First-principles data

1. m-zirconium dioxide, fluorine–nitrogen complex (F(i)–N(O)), charge -1, spin 1/2, on the O site with 3 Zr at a mean 2.09 Å, about C1 symmetry, nucleus: Zr with 6 O at 2.05 to 2.32 Å and 1 N at 2.18 Å, 2.18 Å from the atom with the most spin: PBEsol on HSE06 geometries (remark: this charge is never the stable one; the isotropic part lacks core polarization) axial ⁹¹Zr hyperfine coupling b (A∥ = a + 2b) 0.32 MHz
2. HfZrO4 (space group Pc), F on O's site next to Sr on Hf's site, polar orthorhombic phase, Hf and Zr in alternate (001) planes, charge 0, spin 1/2, on the O site with 2 Hf and 1 Zr at a mean 2.11 Å, about C1 symmetry, nucleus: Zr with 7 O at 2.06 to 2.21 Å, 3.18 Å from the atom with the most spin: DD-PBE0 on HSE06 geometries (remark: this charge is never the stable one; the defect's images may have set the spin's place; the isotropic part lacks core polarization) axial ⁹¹Zr hyperfine coupling b (A∥ = a + 2b) 0.35 MHz